DFT results

Calculations on CdSTe$_{2}$Zn$_{2}$ (P3m1) with DFT (LDA) (remark: doubtful: it includes the strain energy of another functional's geometry) yield a formation energy per atom of -0.5 eV/atom.
With hybrid DFT (HSE06), we obtain for BaCoSi (P4/nmm) (remark: doubtful: it includes the strain energy of another functional's geometry) a formation energy per atom of -0.3 eV/atom.
With DFT (r2SCAN), we obtain for B$_{2}$CoNi$_{3}$ (Fmm2) a formation energy per atom of -0.2 eV/atom.
With DFT (r2SCAN), we obtain for pseudobrookite-type O$_{5}$Sc$_{2}$Ti a formation energy per atom of -3.7 eV/atom.
Calculations on Mn$_{3}$NbTaTi (I4/mmm) with DFT-PBEsol yield a formation energy per atom of -0.3 eV/atom.
With SevenNet-0 (machine-learned potential), we obtain for Co$_{3}$Ta$_{2}$V (P6$_{3}$/mmc) a formation energy per atom of -0.3 eV/atom.
With optB88-vdW, we obtain for Ag$_{2}$BaGa$_{2}$Mg$_{2}$ (R-3m) (remark: doubtful: it includes the strain energy of another functional's geometry) a formation energy per atom of -0.3 eV/atom.
Calculations on Ca4MgAu (F-43m) with hybrid DFT (HSE06) yield a formation energy per atom of -0.3 eV/atom.
With LAK, we obtain for Sn4Te3Se (Pm-3m) (remark: doubtful: it includes the strain energy of another functional's geometry) a formation energy per atom of -0.1 eV/atom.
With r2SCAN+D4, we obtain for BiHSrZn (P3m1) a formation energy per atom of -0.6 eV/atom.
With DFT (r2SCAN), we obtain for Co5Cu2 (C2/m) a formation energy per atom of 0.1 eV/atom.
With DFT-PBEsol, we obtain for Br$_{2}$Cl$_{2}$CuRb$_{2}$ (Cmce) a formation energy per atom of -1.4 eV/atom.